Computed values

We ran DFT-HSE06 on the W-Ru-Ni-Pt compound W4Ru6NiPt (P1, #1) and found that its formation energy is 0.14 eV/atom. We ran SevenNet-0 (machine-learned potential) on the La-Rh-Pt-Sn compound La3Rh2PtSn3 (P-62m, #189) and found that its formation energy is -0.95 eV/atom. When the Ru-Co-Ni-Ag compound RuCo3NiAg3 (P1, #1) is calculated with DFT-HSE06 (remark: doubtful: it includes the strain energy of another functional's geometry), the formation energy is 0.25 eV/atom. We ran DFT-PBEsol on GePtS (Pca21, #29) and found that its formation energy is -0.68 eV/atom. We ran r²SCAN+rVV10 on SSe3Zr2 (Pmn21, #31) and found that its formation energy is -1.64 eV/atom. We ran TPSS on BaHfSe3 (P-1) (remark: doubtful: it includes the strain energy of another functional's geometry) and found that its formation energy is -1.72 eV/atom. We ran PET-MAD-S 1.6 (machine-learned potential) on Zn3TaNb2F18 (zinc tantalum niobium fluoride) (Immm, #71) and found that its formation energy is -2.95 eV/atom. We ran MACE-MPA-0 (machine-learned potential) on As2CdO7Zn (P1, #1) and found that its formation energy is -1.43 eV/atom. We ran r²SCAN-L on a 2D slab of Ga4SSe3 (Pmc21, #26) (1-layer slab) (remark: doubtful: it includes the strain energy of another functional's geometry) and found that its formation energy is -0.67 eV/atom. We ran HSE06+D3(BJ) on ScAsS3 (P21/m) and found that its formation energy is -1.26 eV/atom. When a 2D slab of S3Sb6Se2Te4 (Cm, #8) (1-layer slab) is calculated with r²SCAN+D3(BJ), the formation energy is -0.16 eV/atom. We ran DFT-r2SCAN on BiTeS (C2/m) (remark: doubtful: it includes the strain energy of another functional's geometry) and found that its formation energy is -0.26 eV/atom. We ran rVV10 on a 2D slab of ISbZn (Cmcm, #63) (1-layer slab) and found that its formation energy is -0.41 eV/atom. We ran DFT (LDA) on Ge2Ni2PdPtSi2 (Pm, #6) (remark: doubtful: it includes the strain energy of another functional's geometry) and found that its formation energy is -0.52 eV/atom. We ran DFT-PBEsol on the Ti-Nb-Cu compound TiNb2Cu12 (I4/m, #87) and found that its formation energy is 0.04 eV/atom. We ran PET-OMat-S+D3(BJ) (machine-learned potential) on Ga2InSSeTe (Cm, #8) and found that its formation energy is -0.46 eV/atom.